Calculated properties

Q: What does optB88-vdW//rev-vdW-DF2 give for the reaction Rh(hfac)(CO)2* → Rh(CO)2* + hfac* on Rh(111) precovered with 10.2 Si per nm² (1.57 nm² cell, hfac: hexafluoroacetylacetonate) (remark: the same calculation in rev-vdW-DF2 missed its lab check on clean surfaces' barriers; the surface itself rearranges)?
A: The intrinsic activation energy of the surface step, from the adsorbed reactant is 0.28 eV.

Task: estimate the r2SCAN+rVV10//rev-vdW-DF2 result for the reaction NH3* → NH2* + H* on Mo(110) precovered with 1.8 CH2CHCHCH2 per nm² (1.12 nm² cell) (remark: the same calculation in rev-vdW-DF2 missed its lab check on clean surfaces' barriers; the layer has a lower arrangement that the search missed).
Answer: intrinsic activation energy of the surface step, from the adsorbed reactant 0.76 eV, activation barrier for the back reaction starting from separately adsorbed products 2.04 eV and TS energy shift, covered minus clean surface, gas-referenced 0.12 eV